Calculated properties

ScIn<sub>3</sub>O<sub>3</sub> in C2/m, no. 12; r2SCAN; average volume per atom 16.9 Å³/atom
CuInXeBr<sub>4</sub> in R-3m, no. 166; r²SCAN+rVV10; ρ<sub>calc</sub> 3.92 g/cm³; ΔE vs. competing phases 124 meV per atom; cohesive energy per atom 2.39 eV atom⁻¹
(100)-oriented NaZnBi surface in Pnma, no. 62; r²SCAN+rVV10; surface energy per unit area 0.45 J m⁻²
LuVO3 in Pnma; r²SCAN+U; net magnetization 0.40 Bohr magnetons per atom